Simulation summary

Formula & Case & Functional & Remark & H(298 K) − ΣH(free reactants, 298 K) [kJ mol⁻¹] \\
\hline
intermediate complex in the ligand exchange IrCl(CO)₃ + AlH(CH₃)₂ → IrH(CO)₃ + Al(CH₃)₂Cl in the gas phase & singlet, with both the old and the new bonds, off the path & r2SCAN-D4//ωB97X-D3(BJ) & not checked against measurements & -176.4 \\
reactant complex of the gas-phase ligand exchange Ni(CH2CHCH2)Cp + AlCl3 → Ni(CH2CHCH2)Cl + AlCpCl2 & singlet & PW6B95-D3(BJ)//ωB97X-D3(BJ) & not checked against measurements; spin-contaminated & -88.0 \\
initial complex formed between RhCl₃ and NH₃ in the gas phase before the oxidative-addition step that yields RhH(NH₂)Cl₃ & singlet & PBE0-D3(BJ)//ωB97X-D3(BJ) & not checked against measurements; a ground state's spin is unsure & -145.6 \\
the reactant complex of the gas-phase ligand exchange IrF6 + TiCl4 → IrClF5 + TiCl3F & quartet & PBE0-D3(BJ)//ωB97X-D3(BJ) & not checked against measurements; strong spin-orbit coupling is left out & -10.5 \\
the product complex of the gas-phase ligand exchange Ta(CH3)3Cl2 + AlH3 → TaH(CH3)3Cl + AlH2Cl & singlet & PW6B95-D3(BJ)//ωB97X-D3(BJ) & not checked against measurements & -117.1 \\
product complex of the gas-phase protolysis Rh(C2H4)2(acac) + HCl → Rh(C2H4)2Cl + Hacac & singlet; Hacac: acetylacetone (enol), acac: acetylacetonate & PBE0-D3(BJ)//ωB97X-D3(BJ) & not checked against measurements & -45.9 \\
the reactant complex of the gas-phase reaction Al(CH3CH(CH3)O)(CH3)2 + SiF(OH)(OSiH3)2 → Al(OSiF(OSiH3)2)(CH3CH(CH3)O)(CH3) + CH4 & singlet; second reactant: a molecular model of a silanol beside a fluoride; surface modeled: silica & PBE0-D3(BJ)//ωB97X-D3(BJ) & not checked against measurements & -88.4 \\
reactant complex of the gas-phase reaction Ru(C2H5)Cp(CO)2 + SiF(OSiH3)3 → RuCpF(CO)2 + Si(OSiH3)3(CH2CH3) & singlet; second reactant: a molecular model of a fluoride; surface modeled: silica & PBE0-D3(BJ)//ωB97X-D3(BJ) & not checked against measurements & -24.8 \\
oxidative-addition intermediate for Ru(CH₂CHCH₂)₂(g) + SiH₂Cl₂(g) → RuH(CH₂CHCH₂)₂(SiHCl₂)(g) & singlet, with both the old and the new bonds & PW6B95-D3(BJ)//ωB97X-D3(BJ) & not checked against measurements & -161.4 \\
product complex of the gas-phase silylation Ni(CH2CHCH2)Cp + SiH4 → Ni(CH2CHCH2)(SiH3) + CpH & singlet & ωB97M-V//ωB97X-D3(BJ) & not checked against measurements & 20.7 \\
intermediate complex in the ligand exchange MoO₂Br₂ + BH₃ → MoH(O)₂Br + BH₂Br in the gas phase & singlet, with both the old and the new bonds & PBE0-D3(BJ)//ωB97X-D3(BJ) & not checked against measurements & -60.5 \\
intermediate complex in the ligand exchange WO₂Cl₂ + AlI₃ → WO₂ClI + AlClI₂ in the gas phase & singlet, with both the old and the new bonds & r2SCAN-D4//ωB97X-D3(BJ) & not checked against measurements & -37.8 \\
intermediate of the gas-phase oxidative addition Ru(dmbd)(CO)2 + CH4 → RuH(dmbd)(CH3)(CO)2 & singlet, with both the old and the new bonds; dmbd: 2,3-dimethylbutadiene & r2SCAN-D4//ωB97X-D3(BJ) & not checked against measurements & -25.1 \\
reactant complex for HfCl₄ + SiH(OSiH₃)₃ → Hf(Si(OSiH₃)₃)Cl₃ + HCl in the gas phase & singlet; second reactant: a molecular model of a hydride; surface modeled: silica & ωB97M-V//ωB97X-D3(BJ) & not checked against measurements & -79.2 \\
the product complex of the gas-phase ligand exchange Ir(EtCp)(chd) + Al(CH3)3 → Ir(CH3)(chd) + Al(EtCp)(CH3)2 & singlet; chd: 1,3-cyclohexadiene & PW6B95-D3(BJ)//ωB97X-D3(BJ) & not checked against measurements & 25.6 \\
pre-reactive complex of the abstraction ZnCl₂ + H → ZnCl + HCl in the gas phase & doublet & PBE0-D3(BJ)//ωB97X-D3(BJ) & not checked against measurements & -10.5 \\
entrance-channel complex of the gas-phase ZrCl₄ + CH₃ → ZrCl₃ + CH₃Cl abstraction & doublet & r2SCAN-D4//ωB97X-D3(BJ) & not checked against measurements & -16.2 \\
product complex that precedes separation into WHCl₄ and SiCl(NH₂)₃ in the vapor-phase WCl₅ + SiH(NH₂)₃ reaction & doublet; second reactant: a molecular model of a hydride on nitride; surface modeled: silicon nitride & PBE0-D3(BJ)//ωB97X-D3(BJ) & not checked against measurements; strong spin-orbit coupling is left out & -127.5 \\
post-reactive complex for MoO₂I₂ + Si₂H₆ → MoH(O)₂I + SiH₃SiH₂I (ligand exchange, gas phase) & singlet & ωB97M-V//ωB97X-D3(BJ) & not checked against measurements & 34.9 \\
product complex of the gas-phase protolysis Ti(N(CH3)2)4 + NH3 → Ti(N(CH3)2)3(NH2) + HN(CH3)2 & singlet & PBE0-D3(BJ)//ωB97X-D3(BJ) & not checked against measurements & -19.0 \\
initial complex of Al(CH₃)₂Cl with AlH₃ on the gas-phase ligand-exchange pathway to AlH(CH₃)Cl + AlH₂(CH₃) & singlet & ωB97M-V//ωB97X-D3(BJ) & not checked against measurements & -128.9 \\
intermediate of the gas-phase oxidative addition Mo(CH2CHCH2)Cp(CO) + Si2H6 → Mo(CH2CHCH2)(SiH3)2Cp(CO) & singlet, with both the old and the new bonds & ωB97M-V//ωB97X-D3(BJ) & not checked against measurements & -140.9 \\
initial complex of Co(CH₂CHCH₂)(CO)₃ with Al(CH₃)₂Cl on the gas-phase ligand-exchange pathway to CoCl(CO)₃ + Al(CH₂CHCH₂)(CH₃)₂ & singlet & PBE0-D3(BJ)//ωB97X-D3(BJ) & not checked against measurements & -36.8 \\
post-reactive complex for Rh(CH₂CHCH₂)₃ + AlCl₃ → Rh(CH₂CHCH₂)₂Cl + Al(CH₂CHCH₂)Cl₂ (ligand exchange, gas phase) & singlet & PBE0-D3(BJ)//ωB97X-D3(BJ) & not checked against measurements & -98.5 \\
the reactant complex of the gas-phase reaction HfCp2Cl2 + SiH3OSiOSiH3 → Hf(SiCl(OSiH3)2)Cp2Cl & singlet; second reactant: a molecular model of a twofold Si, which is a silylene; surface modeled: silica & ωB97M-V//ωB97X-D3(BJ) & not checked against measurements & -30.8 \\
product complex of the gas-phase protolysis Ni(acac)2 + HCl → Ni(acac)Cl + Hacac & triplet; Hacac: acetylacetone (enol), acac: acetylacetonate & PBE0-D3(BJ)//ωB97X-D3(BJ) & not checked against measurements; a ground state's spin is unsure & -64.2 \\
initial complex formed between Ru(C₆H₆) and SiH₂Cl₂ in the gas phase before the oxidative-addition step that yields Ru(SiH₂Cl)(C₆H₆)Cl & triplet & r2SCAN-D4//ωB97X-D3(BJ) (ωB97X-V for some structures) & not checked against measurements & -10.0 \\
product complex of the gas-phase protolysis Cu(iPr-amd) + HCOOH → Cu(HCOO) + HiPr-amd & singlet; HiPr-amd: N,N'-diisopropylacetamidine, iPr-amd: N,N'-diisopropylacetamidinate & PBE0-D3(BJ)//ωB97X-D3(BJ) & not checked against measurements & -240.0 \\
the reactant complex of the gas-phase oxidative addition Ru(PhEt) + HI → RuH(PhEt)I & triplet; PhEt: ethylbenzene & r2SCAN-D4//ωB97X-D3(BJ) (ωB97X-V for some structures) & not checked against measurements & -89.7 \\
intermediate complex in the gas-phase protolytic reaction between RhCl(CO)₂ and N₂H₄ forming Rh(NH₂NH)(CO)₂ and HCl & singlet, whose only reacting bonds are the old H-N and the new Rh-N & r2SCAN-D4//ωB97X-D3(BJ) & not checked against measurements & -73.7 \\
the reactant complex of the gas-phase ligand exchange MoCl4 + Zn(C2H5)2 → Mo(C2H5)Cl3 + Zn(C2H5)Cl & triplet & r2SCAN-D4//ωB97X-D3(BJ) & not checked against measurements & -32.7 \\
intermediate complex in the ligand exchange Rh(CH₂CHCH₂)(CO)₂ + Al(CH₃)₃ → Rh(CH₃)(CO)₂ + Al(CH₂CHCH₂)(CH₃)₂ in the gas phase & singlet, with both the old and the new bonds & r2SCAN-D4//ωB97X-D3(BJ) & not checked against measurements & -12.4 \\